{"compound": "gaseous HBr", "system": "name: hydrogen bromide", "method": "ωB97X-D3(BJ)", "Hirshfeld charge q(Br) [e]": -0.11, "Hirshfeld charge q(H) [e]": 0.11}
{"compound": "gaseous BrCl⁻", "system": "doublet, anion of: bromine monochloride", "method": "ωB97X-D3(BJ)", "Hirshfeld charge q(Br) [e]": -0.48, "Hirshfeld charge q(Cl) [e]": -0.52, "Br Hirshfeld spin population": 0.55, "Cl Hirshfeld spin population": 0.45}